Formula & Space group & Case & Theory & Remark & Result \\
\hline
rubidium gold indium bromide Rb2AuInBr4 & P2/m & - & DFT-PBEsol & - & mh* (harmonic average over directions) 1.065 mₑ; polycrystalline shear modulus in the Voigt-Reuss-Hill approximation 3.98 GPa; E_VRH 10.51 GPa; Poisson's ratio (Hill) 0.319; vL (polycrystal) 1.827 km/s \\
silver vanadium telluride Ag3VTe4 & P-43m & +2% biaxial strain in the (110) plane & HISS & - & computed smallest direct gap 1.561 eV; E_strained − E_unstrained 2.423 meV/atom; mean in-plane stress (negative in compression) 0.549 GPa \\
1T-HfS2 & - & - & r2SCAN+rVV10 & doubtful: two programs disagree under rev-vdW-DF2 & mean atomic volume 22.2 A^3/atom \\
intermetallic Pt5Au & P4/mmm & -2.4% biaxial strain in the (001) plane & DFT-PBEsol & - & D(E) averaged from about 0.2 eV below to about 0.2 eV above EF 1.398 states/eV per atom; mean in-plane stress (negative in compression) -6.362 GPa \\